Relaxed structures from a DFT study of the gas-phase protolysis MoI4 + HN(CH3)2 → Mo(N(CH3)2)I3 + HI

They can include metastable forms and fragments. Learned potentials proposed many of the starting structures.

A free molecule (2 C, 6 H, 3 I, 1 Mo and 1 N atoms, triplet), relaxed in ωB97X-D3(BJ):
13
pbc="F F F"
Mo -1.033 -0.587 1.127
C 0.456 1.497 -0.501
H 0.213 1.671 -1.563
H 1.535 1.673 -0.351
H -0.114 2.199 0.118
N 0.121 0.132 -0.133
C 0.801 -0.922 -0.875
H 0.56 -0.863 -1.95
H 0.469 -1.914 -0.513
H 1.892 -0.863 -0.727
I -2.136 1.381 2.359
I 0.299 -1.711 3.034
I -3.063 -1.693 -0.026

A free molecule (2 C, 6 H, 3 I, 1 Mo and 1 N atoms, singlet), relaxed in ωB97X-D3(BJ):
13
pbc="F F F"
Mo 0.707 -1.276 -0.769
C -1.433 0.388 -0.229
H -2.078 0.288 0.66
H -1.76 -0.366 -0.968
H -1.567 1.384 -0.682
N -0.034 0.168 0.124
C 0.525 1.096 1.092
H -0.042 1.042 2.037
H 1.574 0.843 1.287
H 0.467 2.127 0.704
I 0.877 -0.718 -3.28
I -0.39 -3.451 0.072
I 3.153 -1.523 -0.047

The reactants' complex (2 C, 7 H, 4 I, 1 Mo and 1 N atoms, triplet), relaxed in ωB97X-D3(BJ):
15
pbc="F F F"
Mo -0.965 1.47 0.596
I 1.329 2.486 -0.004
I -1.457 0.302 2.832
I -2.808 1.026 -1.14
I -1.963 3.744 1.349
C 1.08 -1.065 0.73
H 1.942 -0.399 0.595
H 0.8 -1.075 1.789
H 1.358 -2.084 0.414
N -0.043 -0.557 -0.087
H -0.841 -1.168 0.072
C 0.319 -0.656 -1.518
H 0.621 -1.686 -1.77
H 1.159 0.023 -1.716
H -0.531 -0.361 -2.143
